First-principles data

DFT (PBEsol) run on orthorhombic Ca2 In1(201) surface (Pnma) finished: surface energy γ = 0.71 J/m2
RPA, on RPBE's structures run on L12 TaRh3(111) surface finished: ΔE_ads of CO at the RPA level = -1.72 eV
DFT (r2SCAN) run on half-Heusler HfRhBi finished: density = 12.55 g cm⁻³, E_hull (compound itself excluded from the hull) = -106 meV per atom, cohesion energy = 5.43 eV/atom
DFT (r2SCAN) run on tetragonal Hf2 Ni2 Pd1(210) surface (P4/mbm), non-spin-polarized finished: surface energy γ = 2.13 J/m2